DFT results

[PET-OMat-S (machine-learned potential)] AgMg6Rh [No. 139]: V/N = 19.5 Å^3/atom
[r2SCAN] AuZnGe [F-43m], (110) surface, 4.3 Å film: work function Φ = 4.63 eV